At the r2SCAN level, Sn$_{2}$Al$_{3}$CuCa$_{3}$ in P$\bar{6}$2m, #189 shows a nearest-neighbour bond length d(Cu–Al) of 2.75 Å, a nearest-neighbour bond length d(Al–Sn) of 2.91 Å and a nearest-neighbour bond length d(Ca–Cu) of 2.95 Å.